Calculated properties

| formula | space group | method | E<sub>form</sub> [eV per atom] |
|---|---|---|---|
| monoclinic SrCuPuO<sub>5</sub> | C2/c | r²SCAN | -2.3 |
| orthorhombic ScPt<sub>2</sub> | Pnma | r²SCAN | -1.2 |
| tetragonal La<sub>2</sub>MnAuC | P4/mmm | r²SCAN | -0.5 |
| tetragonal Ag<sub>4</sub>Au<sub>5</sub>Sn | P4/mmm | r²SCAN | 0.0 |
| tetragonal VPd<sub>12</sub>Ga<sub>3</sub> | P4/mmm | r²SCAN | -0.4 |
| tetragonal K<sub>5</sub>CoO<sub>2</sub>Se | P4/mmm | r2SCAN+rVV10 | -1.3 |
| triclinic KAu<sub>2</sub>PuBr<sub>8</sub> | P-1 | r2SCAN+rVV10 | -1.0 |
| Bi2TeSCl2 | P3m1 | r2SCAN+rVV10 | -0.7 |
| orthorhombic YU<sub>2</sub>O<sub>6</sub> | Imm2 | r2SCAN+U | -3.7 |
| rhombohedral SrCrSn(PO<sub>4</sub>)<sub>3</sub> | R-3 | r2SCAN+U | -2.6 |
| monoclinic K<sub>2</sub>Na<sub>2</sub>Nd<sub>4</sub>Nb<sub>2</sub>O<sub>13</sub> | C2/c | r²SCAN | -3.1 |
| rhombohedral K<sub>3</sub>MnRh<sub>3</sub>S<sub>8</sub> | R-3m | r²SCAN | -0.9 |
| orthorhombic FeNi<sub>8</sub>Si<sub>2</sub> | Immm | r²SCAN | -0.3 |
| Rb3Mg2SnBr9 | P-3m1 | r2SCAN+rVV10 | -1.6 |
| Rb2ThUN4 | P2/m | r²SCAN | -1.2 |
| rhombohedral ScCr<sub>2</sub>HfS<sub>6</sub> | R3 | r²SCAN | -1.5 |
| tetragonal La<sub>9</sub>Ga<sub>4</sub> | I4/m | r²SCAN | -0.5 |
| triclinic OsCl<sub>4</sub>F<sub>2</sub> | P-1 | r2SCAN+rVV10 | -1.0 |
| orthorhombic K<sub>3</sub>HCl<sub>2</sub> | Immm | r2SCAN+rVV10 | -1.6 |
| HfFeGe | I4/mmm | r²SCAN | -0.5 |
| RbLiSr2Br6 | R3 | r2SCAN+rVV10 | -2.1 |
| CsAg2RuBr8 | P-1 | r2SCAN+rVV10 | -0.6 |
| triclinic C<sub>14</sub>H<sub>10</sub>CuN<sub>2</sub>O<sub>11</sub>Sr | P-1 | r2SCAN+rVV10 | -0.8 |
| tetragonal FeRh<sub>9</sub>Ir<sub>2</sub> | P4/mmm | r²SCAN | 0.0 |
| trigonal Ba<sub>2</sub>RhBi<sub>6</sub> | P-3m1 | r2SCAN+rVV10 | -0.5 |
| monoclinic Ba<sub>4</sub>NTe | C2/c | r2SCAN+rVV10 | -1.0 |
| orthorhombic ScZr<sub>2</sub>Au | Immm | r²SCAN | -0.3 |
| monoclinic Sc<sub>4</sub>ZrO | C2/c | r²SCAN | -1.1 |
| Tl2CdFeF6 | Immm | r2SCAN+U | -2.3 |
| rhombohedral TlPaF<sub>6</sub> | R-3m | r²SCAN | -3.5 |
| monoclinic ordered PtSe<sub>0.5</sub>S<sub>1.5</sub> | C2/m | r2SCAN+rVV10 | -0.4 |
| orthorhombic LiBeB<sub>14</sub> | Imma | r²SCAN | -0.1 |